Computed values

Formula & Case & Theory & Remark & Result \\
\hline
SiOCH model surface of methylated a-SiO₂ (2.8 Si-CH₃/nm², 1.4 OH/nm²) & reaction O-H* + BuCCH → O-(BuCCH·H)* (BuCCH = 1-hexyne), 1.45 nm² surface unit cell, gas-phase pressure of 10 Pa & transition-state theory on r2SCAN+rVV10 & this method missed its lab check on sticking probabilities; one patch of a glass that a learned potential made; the slab may have a lower form & log10(net TOF / s⁻¹) at 150 °C, without competing reactions -15.6; log10(net TOF / s⁻¹) at 250 °C, without competing reactions -12.8; log10(net TOF / s⁻¹) at 350 °C, without competing reactions -10.9; log10(net TOF / s⁻¹) at 450 °C, without competing reactions -9.5 \\
Mo(110) (clean surface) & reaction MoO2(acac)2 → MoO(acac)2* + O* (MoO2(acac)2 = bis(acetylacetonato)dioxomolybdenum) at a full inhibitor layer of acetic acid (bound by AcOH → C2H3O* + O* + ½ H2; 3.9 per nm²), 1.54 nm² surface unit cell, gas-phase pressure of 10 Pa & transition-state theory on rev-vdW-DF2//r2SCAN+rVV10 & not checked against measurements; other bonds change too; the product can fall back, so it assumes a further step that takes 1 s; with estimated vibrations & log10(net TOF / s⁻¹) at 150 °C, without competing reactions 3.3; log10(net TOF / s⁻¹) at 250 °C, without competing reactions 2.7; log10(net TOF / s⁻¹) at 350 °C, without competing reactions 2.2 \\